Computed values

[r²SCAN+rVV10] a free-standing (101) film of 8 cation layers cut from polar orthorhombic (Pca21) Hf0.5Zr0.5O2, polar axis c, Hf and Zr in alternate planes, with 2 H2O taken up on each face per 37 Å² cell (remark: not checked against measurements; it may have no barrier to the lower form; only metastable): Δd_3,4/d_bulk (cation layers counted from the positive-polarization face) = -0.8 %, Δd_5,6/d_bulk (cation layers counted from the positive-polarization face) = 0.5 %, Δd_6,7/d_bulk (cation layers counted from the positive-polarization face) = 3.7 %